Simulation summary

HfO2 (Pca21), C on O's site, charge +3, spin 1/2, on the O site with 4 Hf at a mean 2.18 Å, about C1 symmetry, nucleus: Hf with 6 O at 2.05 to 2.18 Å and 1 C at 2.35 Å, 2.35 Å from the atom with the most spin by r2SCAN on HSE06 geometries (remark: the electron may be partly the host's own; the isotropic part lacks core polarization) → isotropic ¹⁷⁷Hf hyperfine coupling a 1.29 MHz, axial ¹⁷⁷Hf hyperfine coupling b (A∥ = a + 2b) 3.82 MHz